First-principles data

compound & space group & method & volume [Å³/atom] \\
\hline
BaRhOF4 & No. 57 & r2SCAN & 14.1 \\
Ca3Ag4Au4 & No. 71 & r2SCAN & 22.3 \\
RaLa2ZnO5 & No. 140 & r2SCAN & 15.7 \\
CsFePuS3 & No. 11 & r²SCAN+rVV10 & 28.4 \\
La3Co3Ga & No. 63 & r2SCAN & 21.9 \\
YCu3Ni4O12 & No. 204 & r²SCAN+U & 9.3 \\
Ti8Ni3Ag & No. 123 & r2SCAN & 15.1 \\
Zr4Co7Si6 & No. 229 & r2SCAN & 13.4 \\
CrRh4Zn3 & No. 123 & r2SCAN & 13.3 \\
FeCo3 & No. 129 & r2SCAN & 11.2 \\
Sr5Al2As6 & No. 55 & r²SCAN+rVV10 & 26.9 \\
GdGaI & No. 164 & r²SCAN+rVV10 & 29.1 \\